Simulation summary

When Al$_{3}$Sc(111) (Al/Sc-terminated) with an acac adlayer (2.03 nm² cell, acac: acetylacetonate) is calculated with RPBE//rev-vdW-DF2 (remark: not checked against measurements), the integral formation energy per adsorbate at 0.5 nm⁻² coverage, vs. CH$_{4}$(g), H$_{2}$O(g) and H$_{2}$(g) is 4.99 eV, the integral formation energy per adsorbate at 1.0 nm⁻² coverage, vs. CH$_{4}$(g), H$_{2}$O(g) and H$_{2}$(g) is 5.36 eV, the integral formation energy per adsorbate at 1.5 nm⁻² coverage, vs. CH$_{4}$(g), H$_{2}$O(g) and H$_{2}$(g) is 5.41 eV, the integral formation energy per adsorbate at 2.0 nm⁻² coverage, vs. CH$_{4}$(g), H$_{2}$O(g) and H$_{2}$(g) is 5.34 eV, the integral formation energy per adsorbate at 2.5 nm⁻² coverage, vs. CH$_{4}$(g), H$_{2}$O(g) and H$_{2}$(g) is 5.57 eV and the integral formation energy per adsorbate at 3.0 nm⁻² coverage, vs. CH$_{4}$(g), H$_{2}$O(g) and H$_{2}$(g) is 5.59 eV.
When C-adsorbed PtSi(011) (Si termination, axis order b < a < c) (periodic surface cell of 1.58 square nanometres) is calculated with optB88-vdW//rev-vdW-DF2 (remark: not checked against measurements), the ΔE$_{f}$ per adsorbate at 0.6 nm^-2 vs. CH$_{4}$(g) and H$_{2}$(g), mean is 3.41 eV, the ΔE$_{f}$ per adsorbate at 2.5 nm^-2 vs. CH$_{4}$(g) and H$_{2}$(g), mean is 3.12 eV and the ΔE$_{f}$ per adsorbate at 5.1 nm^-2 vs. CH$_{4}$(g) and H$_{2}$(g), mean is 3.10 eV.
When adsorbed CH$_{3}$O on the (10$\bar{1}$5) surface of ruthenium (periodic surface cell of 1.35 square nanometres) is calculated with optB88-vdW//rev-vdW-DF2, the integral formation energy per adsorbate at 0.7 nm⁻² coverage, vs. CH$_{4}$(g), H$_{2}$O(g) and H$_{2}$(g) is -0.11 eV, the integral formation energy per adsorbate at 3.0 nm⁻² coverage, vs. CH$_{4}$(g), H$_{2}$O(g) and H$_{2}$(g) is -0.11 eV, the integral formation energy per adsorbate at 4.4 nm⁻² coverage, vs. CH$_{4}$(g), H$_{2}$O(g) and H$_{2}$(g) is 0.04 eV, the integral formation energy per adsorbate at 5.9 nm⁻² coverage, vs. CH$_{4}$(g), H$_{2}$O(g) and H$_{2}$(g) is 0.12 eV, the integral formation energy per adsorbate at 6.6 nm⁻² coverage, vs. CH$_{4}$(g), H$_{2}$O(g) and H$_{2}$(g) is 0.19 eV and the integral formation energy per adsorbate at 8.9 nm⁻² coverage, vs. CH$_{4}$(g), H$_{2}$O(g) and H$_{2}$(g) is 0.38 eV.
When Al* on Al-terminated RuAl(100) (periodic surface cell of 1.07 square nanometres) is calculated with RPBE//rev-vdW-DF2 (remark: not checked against measurements; at best metastable in rev-vdW-DF2), the average formation energy per adsorbate with respect to solid Al, 14.9 adsorbates/nm² is 0.05 eV and the average formation energy per adsorbate with respect to solid Al, 16.7 adsorbates/nm² is 0.13 eV.
We ran r2SCAN+rVV10//rev-vdW-DF2 on C$_{2}$H$_{5}$ adsorbed on Al/Ir-terminated IrAl(110) (periodic surface cell of 1.02 square nanometres) (remark: not checked against measurements) and found that its ΔE$_{f}$ per adsorbate at 1.0 nm^-2 vs. CH$_{4}$(g) and H$_{2}$(g), mean is 1.11 eV, its ΔE$_{f}$ per adsorbate at 2.0 nm^-2 vs. CH$_{4}$(g) and H$_{2}$(g), mean is 1.08 eV, its ΔE$_{f}$ per adsorbate at 2.9 nm^-2 vs. CH$_{4}$(g) and H$_{2}$(g), mean is 1.07 eV, its ΔE$_{f}$ per adsorbate at 3.9 nm^-2 vs. CH$_{4}$(g) and H$_{2}$(g), mean is 1.09 eV, its ΔE$_{f}$ per adsorbate at 4.9 nm^-2 vs. CH$_{4}$(g) and H$_{2}$(g), mean is 1.08 eV and its ΔE$_{f}$ per adsorbate at 5.9 nm^-2 vs. CH$_{4}$(g) and H$_{2}$(g), mean is 1.10 eV.
We ran optB88-vdW//rev-vdW-DF2 on H-adsorbed RuSi(110) (CsCl-type, mixed Ru/Si termination) (periodic surface cell of 0.97 square nanometres) (remark: not checked against measurements; the surface itself rearranges) and found that its mean formation energy per adsorbate at 20.6 per nm², against H$_{2}$(g) is -0.01 eV and its mean formation energy per adsorbate at 23.7 per nm², against H$_{2}$(g) is 0.04 eV.
We ran RPBE//rev-vdW-DF2 on an adlayer of atomic Br on Si-terminated tetragonal WSi2(112) (1.24 nm² cell) (remark: not checked against measurements) and found that its mean formation energy per adsorbate at 0.8 per nm², against Br$_{2}$(g) is -1.81 eV, its mean formation energy per adsorbate at 3.2 per nm², against Br$_{2}$(g) is -1.75 eV and its mean formation energy per adsorbate at 4.8 per nm², against Br$_{2}$(g) is -1.69 eV.
When the Cp-covered Mo$_{3}$Si(110) surface terminated by Si (periodic surface cell of 1.35 square nanometres) is calculated with optB88-vdW//rev-vdW-DF2 (remark: not checked against measurements), the ΔE$_{f}$ per adsorbate at 5.2 nm^-2 vs. CH$_{4}$(g) and H$_{2}$(g), mean is 5.82 eV and the ΔE$_{f}$ per adsorbate at 5.9 nm^-2 vs. CH$_{4}$(g) and H$_{2}$(g), mean is 6.02 eV.
We ran RPBE//rev-vdW-DF2 on CHC adlayer on Si-terminated TiSi$_{2}$ (C54) (111) (periodic surface cell of 1.36 square nanometres) (remark: not checked against measurements) and found that its ΔE$_{f}$ per adsorbate at 0.7 nm^-2 vs. CH$_{4}$(g) and H$_{2}$(g), mean is 3.68 eV and its ΔE$_{f}$ per adsorbate at 2.9 nm^-2 vs. CH$_{4}$(g) and H$_{2}$(g), mean is 3.67 eV.
We ran optB88-vdW//rev-vdW-DF2 on an adlayer of iPr-amd on Al-terminated θ-CuAl2(001) (1.83 nm² cell, iPr-amd: N,N'-diisopropylacetamidinate) (remark: not checked against measurements; the surface itself rearranges; at best metastable in rev-vdW-DF2; may be far too high, as forms that rebuild the surface were set aside) and found that its integral formation energy per adsorbate at 2.7 nm⁻² coverage, vs. CH$_{4}$(g), NH$_{3}$(g) and H$_{2}$(g) is 6.38 eV.
We ran rev-vdW-DF2 on adsorbed CH on the (110) surface of molybdenum (periodic surface cell of 1.12 square nanometres) and found that its ΔE$_{f}$ per adsorbate at 14.3 nm^-2 vs. CH$_{4}$(g) and H$_{2}$(g), mean is 1.10 eV.
When ethylcyclopentadienyl adsorbates on cobalt (0001) (periodic surface cell of 1.33 square nanometres) is calculated with optB88-vdW//rev-vdW-DF2 (remark: not checked against measurements), the ΔE$_{f}$ per adsorbate at 0.8 nm^-2 vs. CH$_{4}$(g) and H$_{2}$(g), mean is 5.41 eV, the ΔE$_{f}$ per adsorbate at 1.5 nm^-2 vs. CH$_{4}$(g) and H$_{2}$(g), mean is 5.47 eV, the ΔE$_{f}$ per adsorbate at 2.3 nm^-2 vs. CH$_{4}$(g) and H$_{2}$(g), mean is 5.46 eV, the ΔE$_{f}$ per adsorbate at 3.0 nm^-2 vs. CH$_{4}$(g) and H$_{2}$(g), mean is 5.66 eV and the ΔE$_{f}$ per adsorbate at 3.8 nm^-2 vs. CH$_{4}$(g) and H$_{2}$(g), mean is 6.17 eV.
When a C$_{2}$H$_{5}$ adsorbate layer on the Al-terminated (110) surface of γ-TiAl (periodic surface cell of 1.37 square nanometres) is calculated with rev-vdW-DF2 (remark: not checked against measurements; the surface itself rearranges; at best metastable in rev-vdW-DF2; may be far too high, as forms that rebuild the surface were set aside), the ΔE$_{f}$ per adsorbate at 9.5 nm^-2 vs. CH$_{4}$(g) and H$_{2}$(g), mean is 1.82 eV.
We ran optB88-vdW//rev-vdW-DF2 on an adlayer of atomic O on Ir(211) (1.09 nm² cell) (remark: the surface itself rearranges; a forced packing, past saturation) and found that its mean formation energy per adsorbate at 20.1 per nm², against O$_{2}$(g) is -1.11 eV.
When an atomic Br adlayer on the Sc/Si-terminated ScSi(010) surface (c < a < b) (periodic surface cell of 1.16 square nanometres) is calculated with rev-vdW-DF2 (remark: not checked against measurements; the program warned about an electronic state), the mean formation energy per adsorbate at 7.7 per nm², against Br$_{2}$(g) is -2.52 eV and the mean formation energy per adsorbate at 8.6 per nm², against Br$_{2}$(g) is -2.33 eV.
When CH$_{3}$C* on Si-terminated tetragonal MoSi$_{2}$(112) (periodic surface cell of 1.24 square nanometres) is calculated with optB88-vdW//rev-vdW-DF2 (remark: not checked against measurements; lies above a mixture of thinner and denser layers in rev-vdW-DF2), the ΔE$_{f}$ per adsorbate at 4.0 nm^-2 vs. CH$_{4}$(g) and H$_{2}$(g), mean is 1.53 eV.
When an adlayer of NH on Al-terminated Al3Ta(110) (1.4 nm² cell) is calculated with rev-vdW-DF2 (remark: not checked against measurements; the surface itself rearranges; lies above a mixture of thinner and denser layers in rev-vdW-DF2), the ΔE$_{f}$ per adsorbate at 8.6 nm^-2 vs. NH$_{3}$(g) and H$_{2}$(g), mean is -0.68 eV.
When Mo$_{5}$Si$_{3}$(110)-Si surface carrying an atomic Br adlayer (periodic surface cell of 1.01 square nanometres) is calculated with optB88-vdW//rev-vdW-DF2 (remark: not checked against measurements), the mean formation energy per adsorbate at 8.0 per nm², against Br$_{2}$(g) is -1.66 eV and the mean formation energy per adsorbate at 9.0 per nm², against Br$_{2}$(g) is -1.50 eV.
When an adlayer of C2H5 on Ni(111) (0.85 nm² cell) is calculated with r2SCAN+rVV10//rev-vdW-DF2 (remark: not checked against measurements; a forced packing, past saturation), the ΔE$_{f}$ per adsorbate at 9.4 nm^-2 vs. CH$_{4}$(g) and H$_{2}$(g), mean is 1.93 eV and the ΔE$_{f}$ per adsorbate at 10.6 nm^-2 vs. CH$_{4}$(g) and H$_{2}$(g), mean is 2.25 eV.
When an adlayer of NiCp on Al/Ni-terminated NiAl(110) (1.64 nm² cell) is calculated with RPBE//rev-vdW-DF2 (remark: not checked against measurements), the E$_{form}$ per adsorbate (mean, 0.6 nm⁻², reference states Ni(s), CH$_{4}$(g), H$_{2}$(g)) is 6.15 eV, the E$_{form}$ per adsorbate (mean, 1.2 nm⁻², reference states Ni(s), CH$_{4}$(g), H$_{2}$(g)) is 6.18 eV, the E$_{form}$ per adsorbate (mean, 1.8 nm⁻², reference states Ni(s), CH$_{4}$(g), H$_{2}$(g)) is 6.26 eV, the E$_{form}$ per adsorbate (mean, 2.4 nm⁻², reference states Ni(s), CH$_{4}$(g), H$_{2}$(g)) is 6.31 eV, the E$_{form}$ per adsorbate (mean, 3.0 nm⁻², reference states Ni(s), CH$_{4}$(g), H$_{2}$(g)) is 6.61 eV and the E$_{form}$ per adsorbate (mean, 3.7 nm⁻², reference states Ni(s), CH$_{4}$(g), H$_{2}$(g)) is 6.93 eV.
We ran rev-vdW-DF2 on atomic H adlayer on Cu(111) (periodic surface cell of 0.9 square nanometres) and found that its mean formation energy per adsorbate at 1.1 per nm², against H$_{2}$(g) is -0.20 eV, its mean formation energy per adsorbate at 4.4 per nm², against H$_{2}$(g) is -0.21 eV, its mean formation energy per adsorbate at 6.7 per nm², against H$_{2}$(g) is -0.21 eV, its mean formation energy per adsorbate at 8.9 per nm², against H$_{2}$(g) is -0.19 eV, its mean formation energy per adsorbate at 11.1 per nm², against H$_{2}$(g) is -0.20 eV and its mean formation energy per adsorbate at 13.3 per nm², against H$_{2}$(g) is -0.20 eV.
We ran rev-vdW-DF2 on atomic O adlayer on Rh(111) (periodic surface cell of 1.01 square nanometres) and found that its mean formation energy per adsorbate at 1.0 per nm², against O$_{2}$(g) is -2.21 eV, its mean formation energy per adsorbate at 4.0 per nm², against O$_{2}$(g) is -2.15 eV, its mean formation energy per adsorbate at 6.0 per nm², against O$_{2}$(g) is -2.04 eV, its mean formation energy per adsorbate at 7.9 per nm², against O$_{2}$(g) is -1.97 eV, its mean formation energy per adsorbate at 9.9 per nm², against O$_{2}$(g) is -1.81 eV and its mean formation energy per adsorbate at 11.9 per nm², against O$_{2}$(g) is -1.65 eV.
When an adlayer of CH2CHCH2 on Ni/Si-terminated NiSi(010) (axes b < a < c) (1.16 nm² cell) is calculated with optB88-vdW//rev-vdW-DF2 (remark: not checked against measurements; lies above a mixture of thinner and denser layers in rev-vdW-DF2), the ΔE$_{f}$ per adsorbate at 6.1 nm^-2 vs. CH$_{4}$(g) and H$_{2}$(g), mean is 2.67 eV.
When a layer of adsorbed CN on Si-terminated HfSi(210) (lattice parameters b < c < a) (periodic surface cell of 1.07 square nanometres) is calculated with RPBE//rev-vdW-DF2 (remark: not checked against measurements; at best metastable in rev-vdW-DF2; lies above a mixture of thinner and denser layers in rev-vdW-DF2), the integral formation energy per adsorbate at 8.4 nm⁻² coverage, vs. CH$_{4}$(g), NH$_{3}$(g) and H$_{2}$(g) is 3.14 eV.